* beta-Si3N4 (space group P63/m), iridium at an interstitial site, charge +1, spin 1, about S6 symmetry, nucleus: Ir with 6 N at 2.46 Å and 6 Si at 2.81 Å, part of the defect and with the most spin: hybrid DFT (HSE06) (remark: transition-metal guests' couplings missed their lab check; much of the isotropic part may be the PAW potential's error; the PAW potential made test molecules' isotropic parts too large; the orbital term is left out, and may be large; the isotropic part lacks core polarization; in a test radical the isotropic part was over 25% off the all-electron value) smallest-magnitude principal value of the ¹⁹³Ir hyperfine tensor -153 MHz, principal value of A(¹⁹³Ir) of intermediate magnitude -153 MHz, principal value of A(¹⁹³Ir) with the largest magnitude -176 MHz